Calculated properties

Calculations on a surface O atom (bonded to H and Si, and to Zr of the adsorbate; 0.1 Å above the adsorbate-free surface's top heavy atom) beside the adsorbed product of the step O-Zr(NMe2)3* + O → O-Zr(NMe2)2(NMeCH2)* + OH (earlier: Zr(NMe2)4 binds at O-H and loses NMe2 as HNMe2) on α-cristobalite SiO$_2$(101) with 4.9 Q³ silanols/nm² (adsorption density 0.61 nm⁻²) with HSE06 ΔSCF on r²SCAN+rVV10 geometries (remark: its lab check passed, but had no case like this; the product may have lower forms) yield an O 1s core-level binding energy (CLBE, from the surface's pre-adsorption vacuum level, aligned to one measured peak) of 538.94 eV and an E$_B$(O 1s) − E$_B$(substrate O 1s) of 0.99 eV.
Calculations on a surface O atom (bonded to 2 Hf, and to Si of the adsorbate; 1.3 Å below the adsorbate-free surface's top heavy atom) beside reacted SiH2 (turned into H3OSi (with OH from the slab, on O)) on amorphous HfO$_2$ surface with OH at an areal density of 6.7 nm⁻² (adsorption density 0.84 nm⁻²) with HSE06 ΔSCF on r²SCAN+rVV10 geometries (remark: its lab check passed, but had no case like this; one small patch, and a learned potential made the glass; other products may be lower) yield an O 1s core-level binding energy (CLBE, from the surface's pre-adsorption vacuum level, aligned to one measured peak) of 535.76 eV and an E$_B$(O 1s) − E$_B$(substrate O 1s) of 1.41 eV.
With r²SCAN ΔSCF on r²SCAN+rVV10 geometries, we obtain for a surface O atom (bonded to 2 Ta, and to Ti of the adsorbate; 1.7 Å below the adsorbate-free surface's top heavy atom; one of 2 alike) beside the adsorbed product of the step O-H* + TiCl4 → O-TiCl3* + HCl on amorphous Ta$_2$O$_5$ surface with OH at an areal density of 4.7 nm⁻² (adsorption density 0.79 nm⁻²) (remark: its lab check passed, but had no case like this; one small patch, and a learned potential made the glass; the surface is metastable, as it has a lower form; the product may have lower forms) an O 1s core-level binding energy (CLBE, from the surface's pre-adsorption vacuum level, aligned to one measured peak) of 535.15 eV, an E$_B$(O 1s) − E$_B$(substrate O 1s) of -0.08 eV, a ΔBE_initial(O 1s) vs. substrate peak of 0.02 eV and a screening component of the substrate-referenced oxygen 1s binding-energy shift of -0.10 eV.
With PBEsol ΔSCF on r²SCAN+rVV10 geometries, we obtain for a surface O atom (bonded to H and Zn, and to Sn of the adsorbate; donating an H bond to O; 0.6 Å above the adsorbate-free surface's top heavy atom) beside the adsorbed product of the step O-H* + SnMe(NMe2)3 → O-SnMe(NMe2)2* + HNMe2 on hydroxylated wurtzite ZnO(0001) surface with 5.6 OH per nm² in bridge sites (adsorption density 0.92 nm⁻²) (remark: its lab check passed, but had no case like this; the slab has an unscreened polarization field; the slab's own field lowers the top's lines by roughly 0.2 eV against the substrate's; the product may have lower forms) an O 1s core-level binding energy (CLBE, from the surface's pre-adsorption vacuum level, aligned to one measured peak) of 534.44 eV and an E$_B$(O 1s) − E$_B$(substrate O 1s) of 0.92 eV.
With r²SCAN ΔSCF on r²SCAN+rVV10 geometries, we obtain for a surface O atom (bonded to Ti, and to Ti of the adsorbate; accepting an H bond from O; 0.1 Å above the adsorbate-free surface's top heavy atom) beside the adsorbed product of the step O-Ti(NMe2)3* + O3 → O-Ti(NMe2)2(NMeCH2-OOOH)* (earlier: Ti(NMe2)4 binds at O-H and loses NMe2 as HNMe2) on anatase TiO$_2$(001) hydroxylated to 4.7 terminal OH groups/nm² (adsorption density 0.78 nm⁻²) (remark: its lab check passed, but had no case like this; the real surface's full reconstruction is left out; the product may have lower forms) an O 1s core-level binding energy (CLBE, from the surface's pre-adsorption vacuum level, aligned to one measured peak) of 535.61 eV, an E$_B$(O 1s) − E$_B$(substrate O 1s) of -0.04 eV, a ΔBE_initial(O 1s) vs. substrate peak of -0.35 eV and a screening component of the substrate-referenced oxygen 1s binding-energy shift of 0.31 eV.
With r²SCAN ΔSCF on r²SCAN+rVV10 geometries, we obtain for an O atom (in C4H10AlO4; bonded to O and Al) of the adsorbed product of the step O-AlMe(OiPr)* + O3 → O-Al(OiPr)(OOOMe)* (earlier: AlMe2(OiPr) monomer binds at O-H and loses Me as CH4) on surface-hydroxylated (0001) α-Al$_2$O$_3$ (areal density of bridging OH = 15.3 nm⁻²) (adsorption density 0.73 nm⁻²) (remark: its lab check passed, but had no case like this; the product may have lower forms) an O 1s core-level binding energy (CLBE, from the surface's pre-adsorption vacuum level, aligned to one measured peak) of 536.29 eV, an E$_B$(O 1s) − E$_B$(substrate O 1s) of 2.05 eV, a ΔBE_initial(O 1s) vs. substrate peak of 1.83 eV and a screening component of the substrate-referenced oxygen 1s binding-energy shift of 0.22 eV.